Calculated properties

amorphous InGaZnO$_{4}$ generated with a cooling rate of 3 K/ps, O atom (bonded to 2 In and 1 Zn; 1.79 Å from the defect) at interstitial H (charge +1; as a hydroxyl; nearest metals Ga at 2.3 Å, Ga at 2.6 Å, In at 2.8 Å, In at 3.1 Å and In at 3.1 Å) by LAK on r²SCAN geometries (remark: such values missed their lab check; a learned potential made the glass) => ¹⁷O quadrupolar coupling constant C_Q 2.59 MHz